Calculated properties

HSE06 gives tetragonal cobalt digermanide (No. 140) a K0 of 163 GPa.